[r2SCAN+rVV10] Tl3Sc2UTe6 (space group C2/m, No. 12): avg. Bader charge (Tl) = 0.49 e, avg. Bader charge (Sc) = 1.69 e, avg. Bader charge (U) = 1.69 e, avg. Bader charge (Te) = -1.09 e
[r2SCAN meta-GGA] Y11Ta5O28 (space group Pm, No. 6): avg. Bader charge (Y) = 2.25 e, avg. Bader charge (Ta) = 2.84 e, avg. Bader charge (O) = -1.39 e
[r2SCAN meta-GGA] Zr3CuO (space group Cmcm, No. 63): avg. Bader charge (Zr) = 1.12 e, avg. Bader charge (Cu) = -1.84 e, avg. Bader charge (O) = -1.51 e
[r2SCAN meta-GGA] Cu2PdAsSe4 (space group I-4): avg. Bader charge (Cu) = 0.45 e, avg. Bader charge (Pd) = 0.11 e, avg. Bader charge (As) = 0.53 e, avg. Bader charge (Se) = -0.39 e